Calculations on In3Ga in Cmmm (-1.5% biaxial strain in the (100) plane) with r²SCAN yield a density of states within about 0.2 eV of the Fermi level of 0.381 states/eV per atom and a mean in-plane stress, positive in tension of -1.247 GPa. With AM05, we obtain for trigonal TiNb$_{2}$S$_{4}$Se$_{2}$ in P$\bar{3}$m1 a density of states within about 0.2 eV of the Fermi level of 0.488 states/eV per atom. Calculations on rhombohedral CoCu$_{3}$ in R$\bar{3}$m (-4.5% biaxial strain in the (11-20) plane) with WC yield a density of states within about 0.2 eV of the Fermi level of 0.668 states/eV per atom, a mean Fermi velocity of 4.187 10⁵ m/s, a spin polarisation near the Fermi level of -53.05 % and a largest spin moment on one atom of 1.551 μB. With GGA-PBE, we obtain for B2 ScAl in Pm$\bar{3}$m (-2.4% biaxial strain in the (001) plane) a density of states within about 0.2 eV of the Fermi level of 0.436 states/eV per atom, a mean Fermi velocity of 4.433 10⁵ m/s, an energy relative to the unstrained cell of 3.636 meV/atom and a mean in-plane stress, positive in tension of -1.023 GPa. With PBE+D3, we obtain for monoclinic Si$_{2}$CGe in Pm (at 4.5 GPa) a density of states within about 0.2 eV of the Fermi level of 0.073 states/eV per atom. With GGA-PBEsol, we obtain for hexagonal PdRuSi in P$\bar{6}$2m a density of states within about 0.2 eV of the Fermi level of 0.898 states/eV per atom, a spin polarisation near the Fermi level of -8.34 % and a largest spin moment on one atom of 0.221 μB. With GGA-PBE, we obtain for tetragonal Sr$_{2}$TiRuO$_{6}$ in P4/mmm (+4.5% shear strain between [100] and [001]) a density of states within about 0.2 eV of the Fermi level of 0.353 states/eV per atom, a spin polarisation near the Fermi level of 21.98 %, a largest spin moment on one atom of 0.483 μB, an energy relative to the unstrained cell of 6.573 meV/atom and a shear stress of 3.819 GPa. Calculations on orthorhombic AgIn$_{2}$Au in Cmmm with GGA-PBE (remark: doubtful) yield a density of states within about 0.2 eV of the Fermi level of 0.261 states/eV per atom and a mean Fermi velocity of 11.23 10⁵ m/s. Calculations on tetragonal Pt$_{4}$AgZnIn$_{2}$ in P4/mmm with PW91 yield a density of states within about 0.2 eV of the Fermi level of 0.224 states/eV per atom. Calculations on orthorhombic ZrSi$_{3}$C$_{2}$Ge$_{2}$ in Cmm2 (at 5 GPa) with GGA-PBE yield a density of states within about 0.2 eV of the Fermi level of 0.271 states/eV per atom. Calculations on CaCu5-type SrCu$_{5}$ (-1% biaxial strain in the (0001) plane) with GGA-PBEsol yield a density of states within about 0.2 eV of the Fermi level of 0.499 states/eV per atom, an energy relative to the unstrained cell of 1.493 meV/atom and a mean in-plane stress, positive in tension of -1.364 GPa. Calculations on cubic Laves phase SrIr$_{2}$ (+2% biaxial strain in the (001) plane) with SCAN yield a density of states within about 0.2 eV of the Fermi level of 1.051 states/eV per atom. Calculations on cubic TaRuAgAl in F$\bar{4}$3m with GGA-PBEsol yield a density of states within about 0.2 eV of the Fermi level of 0.950 states/eV per atom and a mean Fermi velocity of 2.569 10⁵ m/s. Calculations on rhombohedral Ru$_{2}$Ir$_{2}$Co in R3m (+4.5% uniaxial strain along [0001], other dimensions held) with BLYP yield a density of states within about 0.2 eV of the Fermi level of 1.178 states/eV per atom, a spin polarisation near the Fermi level of -11.95 % and a largest spin moment on one atom of 1.510 μB. With GGA-PBEsol, we obtain for tetragonal Pd$_{8}$PI in P$\bar{4}$ a density of states within about 0.2 eV of the Fermi level of 0.473 states/eV per atom. Calculations on hcp cobalt in P6$_{3}$/mmc with DFT-LDA yield a density of states within about 0.2 eV of the Fermi level of 0.942 states/eV per atom, a spin polarisation near the Fermi level of -46.97 % and a largest spin moment on one atom of 1.561 μB. When Co (P63/mmc) is measured, the ordered moment is 1.72 μB (for Co, 0 K, neutron diffraction). With optB88-vdW, we obtain for rhombohedral CrTiCN in R3m (-1% biaxial strain in the (0001) plane) a density of states within about 0.2 eV of the Fermi level of 0.721 states/eV per atom, a mean Fermi velocity of 2.336 10⁵ m/s and a spin polarisation near the Fermi level of 42.76 %. With r²SCAN, we obtain for tetragonal Nb$_{2}$SiN in P4/mmm a density of states within about 0.2 eV of the Fermi level of 0.575 states/eV per atom and a mean Fermi velocity of 5.835 10⁵ m/s. Calculations on CsCl-type TiRu with rSCAN yield a density of states within about 0.2 eV of the Fermi level of 0.238 states/eV per atom and a mean Fermi velocity of 6.960 10⁵ m/s. Calculations on cubic TaVCo$_{4}$ in F$\bar{4}$3m (-3.6% uniaxial strain along [001], other dimensions held) with DFT-LDA yield a density of states within about 0.2 eV of the Fermi level of 1.687 states/eV per atom and a largest spin moment on one atom of 0.000 μB. With optB88-vdW, we obtain for tetragonal LaRhGe$_{3}$ in I4mm (+1.5% biaxial strain in the (110) plane) a density of states within about 0.2 eV of the Fermi level of 0.321 states/eV per atom, an energy relative to the unstrained cell of 4.365 meV/atom and a mean in-plane stress, positive in tension of 2.184 GPa. With AM05, we obtain for Cu3Au-type NaPb$_{3}$ a density of states within about 0.2 eV of the Fermi level of 0.511 states/eV per atom, a shear modulus (Hill average) of 11.26 GPa, a Young's modulus (Hill average) of 30.28 GPa, an elastic constant C11 of 42.34 GPa, an elastic constant C12 of 27.69 GPa and an elastic constant C44 of 15.01 GPa. Calculations on SnGe in Imm2 with GGA-PBEsol yield a density of states within about 0.2 eV of the Fermi level of 0.095 states/eV per atom. With GGA-PBE, we obtain for NaCl-type yttrium arsenide a density of states within about 0.2 eV of the Fermi level of 0.112 states/eV per atom.